Calculated properties

gaseous Zn(NH2)2 (name: diamidozinc) was studied in B2GP-PLYP-D3(BJ)//ωB97X-D3(BJ) (remark: not checked against measurements; the ion is at best metastable), where its adiabatic EA equals -0.28 eV and its vertical detachment energy (VDE) of the anion equals 0.42 eV.

gaseous SiFClBr2 (name: dibromochlorofluorosilane) was studied in r2SCAN-D4//ωB97X-D3(BJ) (remark: not checked against measurements), where its adiabatic EA equals 1.17 eV and its vertical detachment energy (VDE) of the anion equals 2.90 eV.

gaseous BCl2(NEtMe) (name: dichloro(ethylmethylamino)borane) was studied in CCSD(T)//ωB97X-D3(BJ) (remark: not checked against measurements; the ion is at best metastable; a dipole-bound anion wouldn't show in this basis), where its adiabatic EA equals -0.68 eV.

Within r2SCAN-D4//ωB97X-D3(BJ), gaseous SiMeCl (name: chloro(methyl)silicon) (remark: this method's mean absolute error is over its lab check's limit) is found to have an adiabatic EA of 1.02 eV.

gaseous PtI2 (name: platinum diiodide) was studied in ωB97M-V//ωB97X-D3(BJ) (remark: not checked against measurements), where its adiabatic EA equals 3.77 eV.

Within r2SCAN-D4//ωB97X-D3(BJ), gaseous ZnMe(hmds) (name: (bis(trimethylsilyl)amido)(methyl)zinc) (remark: not checked against measurements; the ion is at best metastable) is found to have an adiabatic EA of -0.03 eV and a vertical detachment energy (VDE) of the anion of 1.15 eV.

gaseous Si(nPr) (name: propylsilicon) was studied in PBE0-D3(BJ)//ωB97X-D3(BJ) (remark: this method's mean absolute error is over its lab check's limit), where its adiabatic EA equals 0.96 eV.

Within PBE0-D3(BJ)//ωB97X-D3(BJ), gaseous Ir(iPr-amd) (name: (N,N'-diisopropylacetamidinato)iridium) (remark: not checked against measurements; a ground state's spin is unsure) is found to have an adiabatic electron affinity (rearranged anion) of 0.72 eV and an E(neutral) − E(anion) at the rearranged anion geometry of 1.33 eV.

gaseous AlF3(OMe2) (name: (dimethyl ether)trifluoroaluminium) was studied in ωB97M-V//ωB97X-D3(BJ) (remark: not checked against measurements; the ion is at best metastable; a dipole-bound anion wouldn't show in this basis), where its adiabatic electron affinity (AEA) with the anion as a loose complex of fragments equals -0.43 eV.

gaseous BF2(NCMe) (name: (acetonitrile)difluoroboron) was studied in ωB97M-V//ωB97X-D3(BJ) (remark: not checked against measurements), where its adiabatic EA equals 1.10 eV.

gaseous WEtF4 (name: ethyltetrafluorotungsten) was studied in ωB97M-V//ωB97X-D3(BJ) (remark: not checked against measurements), where its adiabatic EA equals 1.93 eV.

Within r2SCAN-D4//ωB97X-D3(BJ), gaseous SiH3(OPh) (name: (phenoxy)silane) (remark: not checked against measurements; the ion is at best metastable) is found to have an adiabatic EA of -0.45 eV and a vertical detachment energy (VDE) of the anion of 1.49 eV.

gaseous NiCl (name: nickel monochloride) was studied in PBE0-D3(BJ)//ωB97X-D3(BJ) (remark: not checked against measurements; a ground state's spin is unsure), where its adiabatic EA equals 1.44 eV.

Within B2GP-PLYP-D3(BJ)//ωB97X-D3(BJ), gaseous Mo(CO)(PMe3) (name: carbonyl(trimethylphosphine)molybdenum) (remark: not checked against measurements; spin-contaminated; a ground state's spin is unsure) is found to have an adiabatic EA of 0.61 eV.

Within ωB97M-V//ωB97X-D3(BJ), gaseous Fe(CO)2(N2) (name: dicarbonyl(dinitrogen)iron) (remark: not checked against measurements; a ground state's spin is unsure; spin-contaminated) is found to have an adiabatic EA of 0.99 eV.

Within PBE0-D3(BJ)//ωB97X-D3(BJ), gaseous GaMe(OH2) (name: aqua(methyl)gallium) (remark: not checked against measurements; more diffuse functions might bind the anion more; the ion is at best metastable; a dipole-bound anion wouldn't show in this basis) is found to have an adiabatic electron affinity (AEA) with the anion as a loose complex of fragments of 0.16 eV.

Within PBE0-D3(BJ)//ωB97X-D3(BJ), gaseous AlEtCl2 (name: dichloro(ethyl)aluminium) (remark: not checked against measurements) is found to have an adiabatic EA of 0.92 eV and a vertical detachment energy (VDE) of the anion of 1.99 eV.

gaseous AlMe(acac) (name: (acetylacetonato)(methyl)aluminium) was studied in r2SCAN-D4//ωB97X-D3(BJ) (remark: not checked against measurements; a ground state's spin is unsure), where its adiabatic EA equals 0.89 eV and its vertical detachment energy (VDE) of the anion equals 1.14 eV.

gaseous BMe3(OH2) (name: aquatrimethylboron) was studied in PBE0-D3(BJ)//ωB97X-D3(BJ) (remark: not checked against measurements; the ion is at best metastable; a dipole-bound anion wouldn't show in this basis), where its adiabatic electron affinity (AEA) with the anion as a loose complex of fragments equals -0.57 eV.

gaseous SOCl (name: chlorooxosulfur) was studied in r2SCAN-D4//ωB97X-D3(BJ) (remark: this method's mean absolute error is over its lab check's limit; a ground state's spin is unsure), where its adiabatic EA equals 1.79 eV.

Within ωB97M-V//ωB97X-D3(BJ), gaseous Pt(CO)(NCMe) (name: (acetonitrile)(carbonyl)platinum) (remark: not checked against measurements) is found to have an adiabatic EA of 0.38 eV.

Within ωB97M-V//ωB97X-D3(BJ), gaseous VCl2(NMe2) (name: dichloro(dimethylamido)vanadium) (remark: not checked against measurements) is found to have an adiabatic EA of 2.00 eV.

Within ωB97M-V//ωB97X-D3(BJ), gaseous GaH(NH2)2 (name: diamidohydridogallium) (remark: not checked against measurements; the ion is at best metastable) is found to have an adiabatic EA of -0.36 eV and a vertical detachment energy (VDE) of the anion of 0.51 eV.

gaseous MoPhF4 (name: tetrafluoro(phenyl)molybdenum) was studied in ωB97M-V//ωB97X-D3(BJ) (remark: not checked against measurements), where its adiabatic EA equals 2.95 eV.

gaseous HfCl(NEtMe) (name: chloro(ethylmethylamido)hafnium) was studied in ωB97M-V//ωB97X-D3(BJ) (remark: not checked against measurements; the spin-orbit correction may lower a closed shell slightly too much), where its adiabatic EA equals 0.49 eV.

gaseous TeO2F (name: fluorodioxotellurium) was studied in PBE0-D3(BJ)//ωB97X-D3(BJ) (remark: this method's mean absolute error is over its lab check's limit), where its adiabatic EA equals 4.21 eV.

Within ωB97M-V//ωB97X-D3(BJ), gaseous Hf(GeH3)Cl2 (name: dichloro(germyl)hafnium) (remark: not checked against measurements; a ground state's spin is unsure; spin-contaminated) is found to have an adiabatic EA of 1.42 eV.

gaseous ReI5 (name: rhenium pentaiodide) was studied in r2SCAN-D4//ωB97X-D3(BJ) (remark: not checked against measurements), where its adiabatic EA equals 3.56 eV.

gaseous MoCl4(NHMe2) (name: tetrachloro(dimethylamine)molybdenum) was studied in ωB97M-V//ωB97X-D3(BJ) (remark: not checked against measurements), where its adiabatic EA equals 2.84 eV.

Within ωB97M-V//ωB97X-D3(BJ), gaseous TiF3(OH2) (name: aquatrifluorotitanium) (remark: not checked against measurements; a ground state's spin is unsure) is found to have an adiabatic electron affinity (AEA) with the anion as a loose complex of fragments of 0.72 eV.

Within PBE0-D3(BJ)//ωB97X-D3(BJ), gaseous Os(OH)3 (name: trihydroxoosmium) (remark: not checked against measurements; a ground state's spin is unsure) is found to have an adiabatic EA of 1.10 eV and a vertical detachment energy (VDE) of the anion of 1.25 eV.

Within ωB97M-V//ωB97X-D3(BJ), gaseous ZrCl2(NCO) (name: dichloro(isocyanato)zirconium) (remark: not checked against measurements; a ground state's spin is unsure; spin-contaminated) is found to have an adiabatic EA of 1.45 eV.